DFT results

| Crystal | Case | Method | Remark | log10 of the Eyring rate constant per bond (s⁻¹) at 80 °C and 1 M etchant |
|---|---|---|---|---|
| aqueous Si(OSiH3)(OH)2-OSiH3 + HF2⁻ reaction (Si–O cleavage, SiO2 cluster model) | 3 additional explicit water molecules, 1 M etchant, associative mechanism | ωB97M-V/C-PCM//B3LYP-D4 | this method missed its lab check; the change with temperature is unreliable | 3.6 |